DFT results

| Formula | Symmetry | Case | Method | Remark | Result |
|---|---|---|---|---|---|
| cobalt disilicide | Fm$\bar{3}$m, no. 225 | CaF2 prototype, biaxial strain ε$_{xx}$ = ε$_{yy}$ > 0 with σ$_{zz}$ = 0, z normal to (111) | DFT (r2SCAN) | - | interatomic distance of the Si-Si neighbours stretched most by the load at 0% biaxial strain 2.656 Å; interatomic distance of the Si-Si neighbours stretched most by the load at 0.8% biaxial strain 2.680 Å; interatomic distance of the Si-Si neighbours stretched most by the load at 2% biaxial strain 2.716 Å; interatomic distance of the Si-Si neighbours stretched most by the load at 4% biaxial strain 2.773 Å |
| silicon | Fd$\bar{3}$m, no. 227 | pure shear stress on the (110) plane in the [1$\bar{1}$0] direction | DFT (r2SCAN) | - | length of the most stretched Si–Si bond at 0% shear strain 2.356 Å; length of the most stretched Si–Si bond at 1.4% shear strain 2.356 Å; length of the most stretched Si–Si bond at 3.5% shear strain 2.356 Å; length of the most stretched Si–Si bond at 7% shear strain 2.358 Å; length of the most stretched Si–Si bond at 10.5% shear strain 2.361 Å; length of the most stretched Si–Si bond at 14% shear strain 2.364 Å |
| tungsten disilicide | I4/mmm, no. 139 | C11b structure, uniaxial strain perpendicular to (110), in-plane lattice parameters fixed | DFT (r2SCAN) | past the first instability in r2SCAN | separation of the neighboring silicon atoms pulled apart most under tensile loading to 12% strain 2.873 Å; separation of the neighboring silicon atoms pulled apart most under tensile loading to 15% strain 2.934 Å; separation of the neighboring silicon atoms pulled apart most under tensile loading to 18% strain 2.995 Å; separation of the neighboring silicon atoms pulled apart most under tensile loading to 21% strain 3.055 Å; separation of the neighboring silicon atoms pulled apart most under tensile loading to 24% strain 3.116 Å; separation of the neighboring silicon atoms pulled apart most under tensile loading to 27% strain 3.177 Å |
| molybdenum disilicide | I4/mmm, no. 139 | C11b structure, uniaxial [100] tension superimposed on a constant hydrostatic tensile stress of 2 GPa, other stress components relaxed, stress and strain relative to the hydrostatic state | DFT (r2SCAN) | past the first instability in r2SCAN | separation of the neighboring silicon atoms pulled apart most under tensile loading to 15% strain 2.764 Å; separation of the neighboring silicon atoms pulled apart most under tensile loading to 16.6% strain 2.778 Å; separation of the neighboring silicon atoms pulled apart most under tensile loading to 17.5% strain 2.786 Å; separation of the neighboring silicon atoms pulled apart most under tensile loading to 18.1% strain 2.791 Å; separation of the neighboring silicon atoms pulled apart most under tensile loading to 18.8% strain 2.795 Å; separation of the neighboring silicon atoms pulled apart most under tensile loading to 20% strain 2.802 Å |